Cs2KRhF6 (space group Fm-3m) | SG4 | electron effective mass 2.15 mₑ
WC-type MoC, -1% uniaxial deformation along [1-100] | PBEsol | volume per atom 10.1 Å³/atom
In2Al2NAs3 (space group P3m1) | r2SCAN | mass density 4.884 g/cm^3 | mean NN distance 2.366 Å | unit cell dimension a 3.944 Å | unit cell dimension c 13.19 Å | mean bond length between the Al site and its 4 nearest neighbours 2.386 Å
RhPd4Zn5 (space group P4/mmm) | HSE06 (remark: doubtful: it includes the strain energy of another functional's geometry) | formation energy per atom -0.70 eV atom⁻¹
KIn2TiCl6 (space group R3), -2% uniaxial deformation along [1-100] | r2SCAN | DOS within ~0.2 eV of E_F 0.496 states/eV per atom | degree of spin polarisation around E_F 100 % | highest spin moment of any atom 0.911 Bohr magnetons
hexagonal La2O3, +1.8% shear deformation between [11-20] and [1-100] | PBEsol | E(ε) − E(0) 0.694 meV per atom | σ_shear 0.776 GPa
Ca7Bi3O2 (space group I4/mmm), ε_biax = +2.4% in the (001) plane | HSEsol | volume per atom 24.9 Å³/atom
Sc5Ta4S (space group I4/mmm) | r2SCAN | G_H 52.71 GPa | E_Hill 132.9 GPa | C11 161.7 GPa | C12 75.96 GPa | C13 59.72 GPa | C33 129.1 GPa